Compound	Symmetry	System	Method	Remark	net spin magnetisation per cell [μB]	Maximum spin magnetic moment on a single atom [μB]
KBe2BO3F2	R32, no. 155	V_F^{×} defect, 36-atom cell	GGA-PBEsol	-	1	0.153
Mg2GaAl3O8	P1, no. 1	Ge_Al defect (site 3 of 3), 1 in 6	LDA	doubtful	0.059	0.014
CrBO3	R-3c	H substituting for O, 1 in 24	GGA-PBEsol	-	25	2.667
In3Al5N8	Pm, no. 6	V_N^{×} defect (site 3 of 8), 32-atom cell	GGA-PBE	doubtful	0.138	0.053
PZT 50/50	I4mm, no. 107	Br_O defect (site 2 of 3), 1 in 18	GGA-PBEsol	doubtful	0.022	0.247
In2GaAlO6	Cm, no. 8	Cd_In defect (4-fold site), 1 in 6	GGA-PBE	-	0.999	0.330
NaLi3S2	Fd-3m	neutral F interstitial, 24-atom cell	r²SCAN	-	1	0.118
GaAl3O6	R3, no. 146	Sn_Ga defect, 1 in 4	GGA-PBE	-	0.926	0.325